Calculated properties

The (1 1 0) surface plane of WRuOs [Cmcm, No. 63] was studied in r2SCAN, where its E_surf equals 2.92 J/m2.